Simulation summary

fluorite-type Sn$_2$Pt by AM05 → electronic DOS in a window of about ±0.2 eV centered on the Fermi energy 0.339 states/eV per atom, mean carrier speed at the Fermi energy 8.876 10⁵ m/s